Calculated properties

orthorhombic Cd2HgMgS4 [Pmm2, no. 25] was studied in LDA, where its volume equals 23 Å³/atom. cubic OTiZr3 [Pm-3m, no. 221] was studied in LDA+SOC, where its density of states within about 0.2 eV of the Fermi level equals 0.880 states/eV per atom. tetragonal AlMgY2 [P4/mmm, no. 123] was studied in HSE06, where its bulk modulus equals 54 GPa. Co2B [I4/mcm] was studied in HSE06, where its formation energy equals -0.1 eV/atom. Within PBEsol, K2Sb2SSe3 [P1] is found to have a hole mass (harmonic mean over directions) of 1.120 m_e, a shear modulus (Hill average) of 8.14 GPa, a Young's modulus (Hill average) of 20.85 GPa, a Poisson's ratio (Hill average) of 0.280, a longitudinal speed of sound in a polycrystal of 2.608 km/s and a transverse speed of sound in a polycrystal of 1.442 km/s. rhombohedral Al3GaIn3Sb7 [R3m, no. 160] was studied in r2SCAN (remark: doubtful: the gap is so narrow that the bands may be inverted), where its electron effective mass equals 0.05 m_e. orthorhombic Al2Ga3InN6 [Pmm2, no. 25] was studied in PET-OMAD-S (machine-learned potential), where its volume equals 12 Å³/atom. Within PBEsol, hexagonal AlPt5 [P-62m, no. 189] is found to have a lowest optical phonon at the zone centre (negative if imaginary) of 70.68 cm⁻¹. Within HSE06, BaPtTe6 [P-1] is found to have a formation energy of -0.6 eV/atom. CuBi2F8 [C2/m] was studied in B1WC, where its theoretical band gap equals 3.0 eV. Within Stillinger-Weber (force field), tetragonal S2TeZn3 [I-4m2, no. 119] (-1% uniaxial strain along [001]) is found to have an energy relative to the unstrained cell of 0.435 meV/atom and a uniaxial stress, positive in tension of -0.607 GPa. LiBiTi2O6 [P4mm] was studied in PBEsol (remark: doubtful: the cell is unstable against strain in DFT), where its elastic constant C11 equals 231.6 GPa, its elastic constant C12 equals 36.46 GPa, its elastic constant C13 equals 61.77 GPa, its elastic constant C33 equals 54.69 GPa and its elastic constant C44 equals -22.07 GPa.